- tetragonal HfRu5Al4 (P4/mmm, tetragonal), Mössbauer signal from 99Ru nuclei: r2SCAN average Mössbauer isomer shift (IS) referenced to ruthenium metal -0.35 mm/s
- tetragonal CsNaMg2Bi2 (P4mm, tetragonal): r²SCAN+rVV10 splitting of the top two valence bands 0.00 eV
- monoclinic Ta2V4Ge3N3 (C2/c, monoclinic): r2SCAN DOS at the Fermi level 0.51 per eV per atom
- orthorhombic CsMnO4 (Pnma, orthorhombic): r2SCAN mean net atomic charge of Cs from Bader analysis 0.94 e, mean net atomic charge of Mn from Bader analysis 2.07 e, mean net atomic charge of O from Bader analysis -0.75 e